First-principles data

## Ti₂VMo₂ in R3̄m, Nb_Ti center, 1 of 14 replaced
HSE results
ΔE_sub: -0.02 eV

## Cs₄Cu₂SbBi in Amm2, V_Sb⁰ center, 32-atom supercell
r²SCAN results
net magnetic moment of the simulation cell (spin only): 1 Bohr magnetons
maximum atom-resolved spin moment: 0.034 Bohr magnetons

## Rh₂CuSi in P4/mmm, Rh_Cu⁰ center, 32-atom supercell
vdW-DF-C09 results
average DOS within approximately ±0.4 eV of the Fermi level: 0.616 states/eV per atom

## Ca₂Ir₄Ga₃Al in P4̄m2
HSEsol results
average DOS within approximately ±0.4 eV of the Fermi level: 0.296 states/eV per atom

## W3CoNiAl3 in P-62c
SOGGA results
remark: doubtful: it includes the strain energy of another functional's geometry
formation energy from the elements: 0.05 eV per atom

## RhClI₂ in C2/m, sheet, number of layers: 2
rVV10 results
cleaving energy: 0.31 J/m²

## (101̄1)-oriented Ca₃N₂ surface in P3̄m1, film 8.9 angstroms in thickness
LDA results
CBM depth below vacuum: 1.53 eV

## (100)-oriented BaIn₂Te₄ surface in I422, film 8.5 angstroms in thickness
HISS results
computed lowest direct band-gap energy E_dir: 2.542 eV

## Hf₂S₂SeTe in Pm, Y_Hf center (next to 2 S, 2 Se and 2 Te), 1 of 8 replaced
GGA-PBEsol results
remark: doubtful: it includes the strain energy of another functional's geometry
ΔE_sub: -0.38 eV

## GeS₂ in Fdd2, vanadium at the Ge position (site 1 of 2), 1 of 12 replaced
SevenNet-l3i5 (machine-learned potential) results
ΔE_sub: -1.05 eV

## chloromagnesite (MgCl₂), sheet, number of layers: 4
PBEsol+D3 results
harmonic average of the effective mass of holes over crystal directions: 6.608 m_0

## Cs₃IrO₄ in I4/mmm, Rh_Ir center, 1 of 4 replaced
HISS results
computed energy gap between occupied and unoccupied states: 1.674 eV
net magnetic moment of the simulation cell (spin only): 8 Bohr magnetons
maximum atom-resolved spin moment: 0.873 Bohr magnetons

## Al₄N₂PSb in Cm
r²SCAN results
remark: doubtful: the cells may differ in a second way, such as a distortion that only some of them made, so their differences needn't come from the stated change
ρ_calc: 3.744 g/cm^3
avg. NN distance rNN: 2.057 Å
avg. distance from Sb to its 4 NNs: 3.008 Å

## Hf7ZrC2N2 in C2
GGA-PBEsol results
formation energy from the elements: -1.04 eV per atom

## (100)-oriented AgVF₆ surface in C2/m, film 11.8 angstroms in thickness
HSE results
computed electronic band gap: 2.08 eV

## (100)-oriented Cs₂PdI₂Cl₄ surface in I4/mmm, film 8.0 angstroms in thickness
HSE results
surface energy: 0.08 J/m²

## (101̄0)-oriented BaCu₂Al surface in R3̄m, film 3.7 angstroms in thickness
HSEsol results
remark: doubtful: it includes the strain energy of another functional's geometry
surface energy: 1.09 J/m²

## Sr₂MgPd₄Sb₃ in P4̄m2, V_Sb⁰ center (4-fold site), 30-atom supercell, elemental reference states
OFR2 results
remark: doubtful: it includes the strain energy of another functional's geometry
defect formation enthalpy ΔHf: 3.80 eV

## (001)-oriented Sr₄RhPt surface in C2/c, film 5.6 angstroms in thickness
r²SCAN results
surface energy: 0.36 J/m²

## Mg₇ZnSeTe₇ in Pmm2
PET-OMat-S (machine-learned potential) results
formation energy from the elements: -0.86 eV per atom

## Pd₂PtCu₂ in Pm
GGA-PBEsol results
avg. distance from Pt to its 12 NNs: 2.721 Å
avg. distance from Pd to its 12 NNs: 2.707 Å

## NaAlI₄ in I4̄
HSE results
a: 7.216 Å
c-axis length: 11.45 Å
ρ_calc: 3.106 g/cm^3
avg. NN distance rNN: 2.646 Å
smallest interatomic separation: 2.549 Å

## (100)-oriented MgPt₅Al₂ surface in I4/mmm, film 8.0 angstroms in thickness
GGA-PBEsol results
average DOS within approximately ±0.2 eV of the Fermi level: 0.476 states/eV per atom

## Sc₃GaN in Pm3̄m, V_N⁰ center, 35-atom supercell
GGA-PBEsol results
average DOS within approximately ±0.4 eV of the Fermi level: 0.552 states/eV per atom